Within r2SCAN-D4//ωB97X-D3(BJ), the gas-phase dissociative electron attachment e⁻ + AlMe2(iBu) → AlMe(iBu)⁻ + CH3 (remark: not checked against measurements) is found to have a thermodynamic threshold (T = 0 K) of 2.42 eV.

Within r2SCAN-D4//ωB97X-D3(BJ), the gas-phase dissociative electron attachment e⁻ + BH2(SiMe3) → BH(SiMe3)⁻ + H (remark: not checked against measurements) is found to have a thermodynamic threshold (T = 0 K) of 3.05 eV.

the gas-phase dissociative ionization e⁻ + Zn(EtCp) → Zn⁺ + EtCp + 2 e⁻ was studied in B2GP-PLYP-D3(BJ)//ωB97X-D3(BJ) (remark: not checked against measurements), where its thermodynamic threshold (T = 0 K) equals 9.93 eV.

Within B2GP-PLYP-D3(BJ)//ωB97X-D3(BJ), the gas-phase electron-impact dissociative ionization ZrF(OH) + e⁻ → OH⁺ + ZrF + 2e⁻ (remark: not checked against measurements; a ground state's spin is unsure; spin-contaminated) is found to have a thermodynamic threshold (T = 0 K) of 18.47 eV.

Within CCSD(T)//ωB97X-D3(BJ), the reaction SiF2(NH2)2(g) + e⁻ → SiF2(NH2)⁻(g) + NH2(g) (remark: not checked against measurements) is found to have a thermodynamic threshold (T = 0 K) of 3.35 eV.

the gas-phase ion-pair formation e⁻ + PMe3 → PMe2⁺ + CH3⁻ + e⁻ was studied in ωB97M-V//ωB97X-D3(BJ) (remark: not checked against measurements), where its thermodynamic threshold (T = 0 K) equals 10.86 eV.

the reaction C2H5F(g) + e⁻ → C2H5(g) + F⁻(g) (parent molecule: fluoroethane) was studied in ωB97M-V//ωB97X-D3(BJ) (remark: not checked against measurements), where its thermodynamic threshold (T = 0 K) equals 1.49 eV.

the H⁻ + Ga channel in DEA to gaseous GaH was studied in ωB97M-V//ωB97X-D3(BJ) (remark: not checked against measurements), where its thermodynamic threshold (T = 0 K) equals 2.03 eV.

the gas-phase dissociative ionization e⁻ + SnCl(NMe2) → SnCl⁺ + NMe2 + 2 e⁻ was studied in PBE0-D3(BJ)//ωB97X-D3(BJ) (remark: not checked against measurements), where its thermodynamic threshold (T = 0 K) equals 9.86 eV.

dissociative electron attachment to gas-phase HOCO forming OH⁻ and CO (parent molecule: hydroxyformyl radical) was studied in PBE0-D3(BJ)//ωB97X-D3(BJ) (remark: not checked against measurements), where its thermodynamic threshold (T = 0 K) equals -0.19 eV.

Within CCSD(T)//ωB97X-D3(BJ), the gas-phase dissociative electron attachment e⁻ + Si(vinyl)F2 → SiF2 + C2H3⁻ (remark: not checked against measurements) is found to have a thermodynamic threshold (T = 0 K) of 1.39 eV.

Within r2SCAN-D4//ωB97X-D3(BJ), electron-impact cracking of SiF2I gas to SiF2⁺ + I + 2e⁻ (remark: not checked against measurements) is found to have a thermodynamic threshold (T = 0 K) of 11.97 eV.